According to transition-state theory on ωB97M-V//r2SCAN+rVV10, the reaction O-[C3H9Si]* + AlMe2(OiPr) → O-AlMe(OiPr)* + [C3H9Si]Me (AlMe2(OiPr) = isopropoxodimethylaluminium) at a full inhibitor layer of (dimethylamino)trimethylsilane (bound by SiMe3(NMe2) + H* → SiC3H9* + C2H7N; 2.8 per nm²), less one molecule per cell, on a-SiO₂ (4.1 OH/nm²) (1.45 nm² cell, gas at 10 Pa) (remark: not checked against measurements; one patch of a glass that a learned potential made; the slab has a lower form; with estimated vibrations) has a log₁₀ of the net reaction rate per surface site (s⁻¹) at 150 °C, side reactions ignored of -8.7, a log₁₀ of the net reaction rate per surface site (s⁻¹) at 250 °C, side reactions ignored of -7.6 and a log₁₀ of the net reaction rate per surface site (s⁻¹) at 350 °C, side reactions ignored of -6.8.
According to transition-state theory on rev-vdW-DF2//r2SCAN+rVV10, the reaction HfCp(NMe2)3 → C11H22HfN3* + H* (by C-H scission; HfCp(NMe2)3 = (cyclopentadienyl)tris(dimethylamido)hafnium) at a full inhibitor layer of trimethoxy(phenyl)silane (bound by SiPh(OMe)3 → SiC9H13O3* + ½ H2; 1.3 per nm²), less one molecule per cell, on clean (110) surface of tungsten (1.48 nm² cell, gas at 10 Pa) (remark: not checked against measurements; a spectator ligand has slipped on or left its metal; an unconfirmed saddle; assumes that the H is carried off; with estimated vibrations) has a log₁₀ of the net reaction rate per surface site (s⁻¹) at 150 °C, side reactions ignored of 4.1, a log₁₀ of the net reaction rate per surface site (s⁻¹) at 250 °C, side reactions ignored of 3.5 and a log₁₀ of the net reaction rate per surface site (s⁻¹) at 350 °C, side reactions ignored of 1.9.
At the transition-state theory on optB88-vdW//r2SCAN+rVV10 level, the reaction MoO2Cl2 → MoO2Cl* + Cl* on a-HfO₂ (6.7 OH/nm²) (1.19 nm² cell, gas at 10 Pa) (remark: r2SCAN+rVV10 missed its lab check on sticking probabilities; a higher saddle may lie on the way; one patch of a glass that a learned potential made; other bonds change too; the product can fall back, so it assumes a further step that takes 1 s; the saddle may be that of another motion) shows a log₁₀ of the net reaction rate per surface site (s⁻¹) at 150 °C, side reactions ignored of 0.2, a log₁₀ of the net reaction rate per surface site (s⁻¹) at 250 °C, side reactions ignored of 0.2, a log₁₀ of the net reaction rate per surface site (s⁻¹) at 350 °C, side reactions ignored of -1.0 and a log₁₀ of the net reaction rate per surface site (s⁻¹) at 450 °C, side reactions ignored of -2.8.
According to transition-state theory on optB88-vdW//r2SCAN+rVV10, the reaction O-[C5H13O2Si]* + Ru(EtCp)2 → O-Ru(EtCp)* + [C5H13O2Si]EtCp (Ru(EtCp)2 = bis(ethylcyclopentadienyl)ruthenium) at a full inhibitor layer of trimethoxy(propyl)silane (bound by Si(nPr)(OMe)3 + H* → SiC5H13O2* + CH4O; 1.8 per nm²) on TiN(111), with a full layer of O in the places of the next N, and H on one O in three (1.62 nm² cell, gas at 10 Pa) (remark: not checked against measurements; a surface atom is drawn up, over an unknown barrier; from a constrained structure, not a true saddle; other bonds change too; the final products' energy is unknown; with estimated vibrations) has a log₁₀ of the net reaction rate per surface site (s⁻¹) at 150 °C, side reactions ignored of -61.1, a log₁₀ of the net reaction rate per surface site (s⁻¹) at 250 °C, side reactions ignored of -49.6 and a log₁₀ of the net reaction rate per surface site (s⁻¹) at 350 °C, side reactions ignored of -41.7.
At the transition-state theory on HSE06-D3(BJ)//r2SCAN+rVV10 level, the reaction O-H* + MoO2Cl2 → O-MoO2Cl* + HCl at a full inhibitor layer of bis(dimethylamino)dimethylsilane (bound by SiMe2(NMe2)2 + 2 H* → SiC4H13N* + C2H7N; 2.0 per nm²), less one molecule per cell, on native oxide of tungsten, modeled as amorphous WO₃ with 4.1 OH per nm² (1.46 nm² cell, gas at 10 Pa) (remark: not checked against measurements; from a constrained structure, not a true saddle; one patch of a glass that a learned potential made; with estimated vibrations) shows a log₁₀ of the net reaction rate per surface site (s⁻¹) at 250 °C, side reactions ignored of 4.2, a log₁₀ of the net reaction rate per surface site (s⁻¹) at 400 °C, side reactions ignored of 4.2 and a log₁₀ of the net reaction rate per surface site (s⁻¹) at 550 °C, side reactions ignored of 4.1.
According to transition-state theory on r2SCAN+rVV10, the reaction AlHMe2 → AlMe2* + H* (AlHMe2 = hydridodimethylaluminium) on clean (111) surface of copper (0.88 nm² cell, gas at 10 Pa) (remark: this method missed its lab check on sticking probabilities; assumes that the H is carried off; no saddle was found) has a log₁₀ of the net reaction rate per surface site (s⁻¹) at 150 °C, side reactions ignored of 4.5, a log₁₀ of the net reaction rate per surface site (s⁻¹) at 250 °C, side reactions ignored of 4.5, a log₁₀ of the net reaction rate per surface site (s⁻¹) at 350 °C, side reactions ignored of 4.4 and a log₁₀ of the net reaction rate per surface site (s⁻¹) at 450 °C, side reactions ignored of 4.4.
At the transition-state theory on HSE06-D3(BJ)//r2SCAN+rVV10 level, the reaction Mo(CO)6 → MoC6O6(NH2)* (in which the surface's Si-N bond parts, with what it took from the surface in brackets) at a full inhibitor layer of benzenethiol (bound by PhSH + NH2* → C6H5S* + NH3; 3.4 per nm²), less one molecule per cell, on amorphous Si₃N₄ surface with 4.3 NH₂ nm⁻² and 4.3 NH nm⁻² (1.16 nm² cell, gas at 10 Pa) (remark: not checked against measurements; its edge-sharing tetrahedra may be unusually reactive; one patch of a glass that a learned potential made; the product can fall back, so it assumes a further step that takes 1 s; the slab has a lower form; with estimated vibrations) shows a log₁₀ of the net reaction rate per surface site (s⁻¹) at 150 °C, side reactions ignored of -13.6, a log₁₀ of the net reaction rate per surface site (s⁻¹) at 250 °C, side reactions ignored of -11.1 and a log₁₀ of the net reaction rate per surface site (s⁻¹) at 350 °C, side reactions ignored of -10.4.
At the transition-state theory on rev-vdW-DF2//r2SCAN+rVV10 level, the reaction Ru(tmm)(CO)3 → Ru(tmm)(CO)2* + CO* (Ru(tmm)(CO)3 = tricarbonyl(trimethylenemethane)ruthenium) at a full inhibitor layer of ethanethiol (bound by EtSH → C2H5S* + ½ H2; 6.3 per nm²) on clean (0001) surface of ruthenium (1.57 nm² cell, gas at 10 Pa) (remark: not checked against measurements; a higher saddle may lie on the way; a spectator ligand has slipped on or left its metal; an unconfirmed saddle; the inhibitors move aside, over an unknown barrier; the product can fall back, so it assumes a further step that takes 1 s; with estimated vibrations) shows a log₁₀ of the net reaction rate per surface site (s⁻¹) at 150 °C, side reactions ignored of -42.4, a log₁₀ of the net reaction rate per surface site (s⁻¹) at 250 °C, side reactions ignored of -37.0 and a log₁₀ of the net reaction rate per surface site (s⁻¹) at 350 °C, side reactions ignored of -33.3.
According to transition-state theory on r2SCAN+rVV10, the reaction BuPO3H2 → C4H10O3P* + H* (by C-H scission; BuPO3H2 = butylphosphonic acid) on clean (110) surface of molybdenum (1.12 nm² cell, gas at 10 Pa) (remark: this method missed its lab check on sticking probabilities; assumes that the H is carried off; with estimated vibrations) has a log₁₀ of the net reaction rate per surface site (s⁻¹) at 150 °C, side reactions ignored of 4.3, a log₁₀ of the net reaction rate per surface site (s⁻¹) at 250 °C, side reactions ignored of 4.3, a log₁₀ of the net reaction rate per surface site (s⁻¹) at 350 °C, side reactions ignored of 4.3 and a log₁₀ of the net reaction rate per surface site (s⁻¹) at 450 °C, side reactions ignored of 4.2.
At the transition-state theory on optB88-vdW//r2SCAN+rVV10 level, the reaction OH* + aniline → NHPh* + H2O on model native oxide of Cu: Cu₂O(100), bridging OH coverage 5.6 per nm² (1.43 nm² cell, gas at 10 Pa) (remark: r2SCAN+rVV10 missed its lab check on sticking probabilities) shows a log₁₀ of the net reaction rate per surface site (s⁻¹) at 150 °C, side reactions ignored of 2.0, a log₁₀ of the net reaction rate per surface site (s⁻¹) at 250 °C, side reactions ignored of 1.4, a log₁₀ of the net reaction rate per surface site (s⁻¹) at 350 °C, side reactions ignored of 1.0 and a log₁₀ of the net reaction rate per surface site (s⁻¹) at 450 °C, side reactions ignored of 0.8.
At the transition-state theory on rev-vdW-DF2//r2SCAN+rVV10 level, the reaction Mo(MeCp)(CO)2(NO) → Mo(MeCp)(CO)(NO)* + CO* (Mo(MeCp)(CO)2(NO) = dicarbonyl(methylcyclopentadienyl)(nitrosyl)molybdenum) on clean (111) surface of platinum (1.07 nm² cell, gas at 10 Pa) (remark: this method missed its lab check on sticking probabilities; a lower path may exist; its electronic state is in doubt; with estimated vibrations) shows a log₁₀ of the net reaction rate per surface site (s⁻¹) at 150 °C, side reactions ignored of 4.2, a log₁₀ of the net reaction rate per surface site (s⁻¹) at 250 °C, side reactions ignored of 4.2, a log₁₀ of the net reaction rate per surface site (s⁻¹) at 350 °C, side reactions ignored of 4.1 and a log₁₀ of the net reaction rate per surface site (s⁻¹) at 450 °C, side reactions ignored of 4.1.
According to transition-state theory on optB88-vdW//r2SCAN+rVV10, the reaction [C5H7O2]* + MoOF4 → F* + [C5H7O2]MoOF3* at a full inhibitor layer of acetylacetone (enol) (bound by Hacac + OH* → C5H7O2* + H2O; 3.6 per nm²), less one molecule per cell, on a-Al₂O₃ (7.2 OH/nm²) (1.11 nm² cell, gas at 10 Pa) (remark: not checked against measurements; one patch of a glass that a learned potential made; the product can fall back, so it assumes a further step that takes 1 s; the slab has a lower form; with estimated vibrations) has a log₁₀ of the net reaction rate per surface site (s⁻¹) at 250 °C, side reactions ignored of -14.0, a log₁₀ of the net reaction rate per surface site (s⁻¹) at 400 °C, side reactions ignored of -14.1 and a log₁₀ of the net reaction rate per surface site (s⁻¹) at 550 °C, side reactions ignored of -14.1.
According to transition-state theory on HSE06-D3(BJ)//r2SCAN+rVV10, the reaction O-H* + TiCl4 → O-TiCl3* + HCl on amorphous TiO2 with 4.1 OH per nm² (1.46 nm² cell, gas at 10 Pa) (remark: r2SCAN+rVV10 missed its lab check on sticking probabilities; a higher saddle may lie on the way; one patch of a glass that a learned potential made; the adsorbed molecule has a nearly broken bond) has a log₁₀ of the net reaction rate per surface site (s⁻¹) at 150 °C, side reactions ignored of 4.3, a log₁₀ of the net reaction rate per surface site (s⁻¹) at 250 °C, side reactions ignored of 4.2, a log₁₀ of the net reaction rate per surface site (s⁻¹) at 350 °C, side reactions ignored of 4.2 and a log₁₀ of the net reaction rate per surface site (s⁻¹) at 450 °C, side reactions ignored of 4.2.
At the transition-state theory on r2SCAN+rVV10 level, the reaction OH* + BuPO3H2 → O2P(OH)Bu* + H2O (BuPO3H2 = butylphosphonic acid) on disordered RuO₂ on Ru(0001) with an OH density of 3.8 nm⁻² (ruthenium native-oxide model) (1.57 nm² cell, gas at 10 Pa) (remark: this method missed its lab check on sticking probabilities; a lower, reacted state exists; no saddle was found; one patch of a glass that a learned potential made; the path is probably at a poor site; with estimated vibrations) shows a log₁₀ of the net reaction rate per surface site (s⁻¹) at 150 °C, side reactions ignored of -0.8, a log₁₀ of the net reaction rate per surface site (s⁻¹) at 250 °C, side reactions ignored of 2.5, a log₁₀ of the net reaction rate per surface site (s⁻¹) at 350 °C, side reactions ignored of 4.1 and a log₁₀ of the net reaction rate per surface site (s⁻¹) at 450 °C, side reactions ignored of 4.2.
According to transition-state theory on r2SCAN+rVV10, the reaction O-H* + MoF6 → O-MoF5* + HF on amorphous Si₂N₂O surface model with NH₂, OH and NH groups at respective areal densities of 1.7, 3.4 and 3.4 nm⁻² (1.18 nm² cell, gas at 10 Pa) (remark: this method missed its lab check on sticking probabilities; includes a surface proton's move; its edge-sharing tetrahedra may be unusually reactive; one patch of a glass that a learned potential made; the slab has a lower form) has a log₁₀ of the net reaction rate per surface site (s⁻¹) at 150 °C, side reactions ignored of 4.1, a log₁₀ of the net reaction rate per surface site (s⁻¹) at 250 °C, side reactions ignored of 3.6, a log₁₀ of the net reaction rate per surface site (s⁻¹) at 350 °C, side reactions ignored of 2.9 and a log₁₀ of the net reaction rate per surface site (s⁻¹) at 450 °C, side reactions ignored of 2.3.
At the transition-state theory on rev-vdW-DF2//r2SCAN+rVV10 level, the reaction O-H* + Ru(tmm)(CO)3 → O-Ru(CO)3(tmm·H)* (Ru(tmm)(CO)3 = tricarbonyl(trimethylenemethane)ruthenium) at a full inhibitor layer of acetylacetone (enol) (bound by Hacac + OH* → C5H7O2* + H2O; 3.1 per nm²), less one molecule per cell, on a-Ta₂O₅ (4.7 OH/nm²) (1.27 nm² cell, gas at 10 Pa) (remark: not checked against measurements; one patch of a glass that a learned potential made; the product can fall back, so it assumes a further step that takes 1 s; the slab has a lower form; with estimated vibrations) shows a log₁₀ of the net reaction rate per surface site (s⁻¹) at 150 °C, side reactions ignored of -12.0, a log₁₀ of the net reaction rate per surface site (s⁻¹) at 250 °C, side reactions ignored of -12.4 and a log₁₀ of the net reaction rate per surface site (s⁻¹) at 350 °C, side reactions ignored of -12.7.